DFT results

Ta_Nb in cubic NbCo4Ni (space group F-43m, #216) (1 out of 4) was studied in HSE06, where its density of states within about 0.4 eV of the Fermi level equals 0.470 states/eV per atom, its spin polarisation near the Fermi level equals -39.79 %, its net spin moment of the cell equals 27.53 μB and its largest spin moment on one atom equals 2.093 μB.
Within PBEsol, Cu_Ag in monoclinic La6AgGa (space group C2/m, #12) (1 out of 4) is found to have a lattice constant a of 7.487 Å, a lattice constant b of 7.509 Å, a lattice constant c of 9.215 Å, a mean distance from the doped site to its 8 nearest neighbours of 3.112 Å and a change in volume per atom of -0.840 %.
Within r2SCAN+D3(BJ)-ATM, the orthorhombic InAl2As3 (100) surface (space group Pmn2_1, #31) (4.1 Å thick layer) is found to have an electron affinity of 3.61 eV.
Within HSE06, a (010) slab of Y2ScRh3 (thickness ≈ 14 Å, indexed as {110} in the underlying cubic cell) is found to have a work function of 3.37 eV.
Zn substituting for Cu in BeCu2SiTe4 (space group I-42m) (1 in 8) was studied in r2SCAN+rVV10, where its calculated gap between filled and empty levels equals 0.000 eV.
Within r2SCAN, the tetragonal WNi3Zn2 (110) surface (space group P4/mmm, #123) (11.3 Å thick layer) is found to have a mean distance to the nearest neighbour of 2.480 Å, a distance between the film's outermost nuclei of 9.651 Å and a shortest distance between two atoms of 2.416 Å.
Within PBEsol, Ti2ZnAl3 (space group Cmmm) is found to have a density of states within about 0.2 eV of the Fermi level of 0.511 states/eV per atom, a shear modulus (Hill average) of 82.25 GPa, a Young's modulus (Hill average) of 199.4 GPa, a Poisson's ratio (Hill average) of 0.212, a longitudinal speed of sound in a polycrystal of 7.163 km/s and a transverse speed of sound in a polycrystal of 4.330 km/s.
Within PET-OMAD-S (machine-learned potential), orthorhombic Ir3PtB8 (space group Fmm2, #42) is found to have a volume of 9.5 Å³ per atom.